{"compound": "LiFePO₄", "space_group": "Cmcm", "system": "neutral Vac_O (3-fold site), supercell size: 28 atoms, reference: pure elements", "method": "r2SCAN+rVV10", "remark": "doubtful: it includes the strain energy of another functional's geometry", "formation enthalpy [eV]": 4.90}
{"compound": "MgMnBi₂S₄Cl₂", "space_group": "C2/m", "system": "neutral Vac_S (4-fold site), supercell size: 30 atoms, reference: pure elements", "method": "LDA", "remark": "not the ground state; doubtful: it includes the strain energy of another functional's geometry", "formation enthalpy [eV]": 2.23}